Calculated properties

[r2SCAN+rVV10] Si(100)-(2×1), with one H on each dimer atom, reaction Si-H* + SiCl4 → Si-SiCl3* + HCl (ligand exchange on a hydrogen-ended surface), 1.18 nm² cell: r(Si-Si), bond formed, in the product geometry = 2.32 Å